| compound | case | theory | mean nearest-neighbor separation [angstrom] | thickness t measured between outermost atomic centres [angstrom] | separation between a replacement atom and the closest atom in the rest of the thin film [angstrom] |
|---|---|---|---|---|---|
| Pd5Ag | (010) film, about 12 Å thick, with Ni for the outermost Pd | PBEsol | 2.610 | 9.263 | 2.529 |